Simulation summary

Within vdW-DF3-opt2, ilmenite-type zinc metatitanate (space group R3̄, No. 148) is found to have a magnetization M of 0.0 μB per atom.

nitrosyl bromide (space group P2₁/c, No. 14) was studied in optB86b-vdW, where its magnetization M equals 0.0 μB per atom.

Within r2SCAN meta-GGA, Hf₆C₅ (space group C2/m, No. 12) is found to have a magnetization M of 0.0 μB per atom.

Within r2SCAN+rVV10, TiScSb (space group I4/mmm, No. 139) is found to have a magnetization M of 0.0 μB per atom.

Within vdW-DF-cx, Nb3Te2 (space group I4/mmm) is found to have a magnetization M of 0.0 μB per atom.

Within r2SCAN meta-GGA, InZnAg₃ (space group P2₁3, No. 198) is found to have a magnetization M of 0.0 μB per atom.

Within r2SCAN meta-GGA, Zn₄O₃S (space group I4̄2m, No. 121) is found to have a magnetization M of 0.0 μB per atom.

Within r2SCAN meta-GGA, IrSc₆O₁₂ (space group R3̄, No. 148) is found to have a magnetization M of 0.0 μB per atom.

Within r2SCAN+rVV10, Y4Bi3Te (space group I4/mmm) is found to have a magnetization M of 0.0 μB per atom.

Within r2SCAN meta-GGA, Zn₃HoCa₂ (space group P4/mmm, No. 123) (remark: 4f moments left out) is found to have a magnetization M of 0.0 μB per atom.

Within r2SCAN meta-GGA, PtNaGe₂As (space group I4mm, No. 107) is found to have a magnetization M of 0.0 μB per atom.

La₂N₂S (space group C2/c, No. 15) was studied in r2SCAN+rVV10, where its magnetization M equals 0.0 μB per atom.

Within r2SCANh, La₂Ca₃SrAs₂O₁₂ (space group P1, No. 1) is found to have a magnetization M of 0.0 μB per atom.

Within r2SCAN meta-GGA, Lu₂GeI₂ (space group R3̄m, No. 166) is found to have a magnetization M of 0.0 μB per atom.

In₂Ti₂N (space group R3̄m, No. 166) was studied in r2SCAN meta-GGA, where its magnetization M equals 0.0 μB per atom.

Ni₃Y₄Ge (space group Pmm2, No. 25) was studied in revTPSS, where its magnetization M equals 0.0 μB per atom.

Within HSE06 hybrid DFT, CdAsP (space group I2₁2₁2₁, No. 24) is found to have a magnetization M of 0.0 μB per atom.

Within r2SCAN meta-GGA, CuPdSr (space group Imma, No. 74) is found to have a magnetization M of 0.0 μB per atom.

Hf2V3Co (space group R-3m) was studied in r2SCAN+rVV10, where its magnetization M equals 0.0 μB per atom.

Cd₄HgO₅ (space group I4/m, No. 87) was studied in r2SCAN+rVV10, where its magnetization M equals 0.0 μB per atom.

Within r2SCAN meta-GGA, mu-Fe₇Nb₆ (space group R3̄m, No. 166) is found to have a magnetization M of 0.0 μB per atom.

Within r2SCAN meta-GGA, WZr₃N₆ (space group Ia3̄, No. 206) is found to have a magnetization M of 0.0 μB per atom.

Within r2SCAN meta-GGA, TaAl (space group P4/mmm) is found to have a magnetization M of 0.0 μB per atom.

alpha-V₄As₃ (space group Cmcm, No. 63) was studied in r2SCAN meta-GGA, where its magnetization M equals 0.0 μB per atom.